## CsKNa2Se2 (P-4m2, No. 115)
PBEsol+D3 results
remark: doubtful: the cell and its end members may not have kept one structure
alloy formation enthalpy from the F-43m parent compounds KNaSe and CsNaSe: 7.892 meV per atom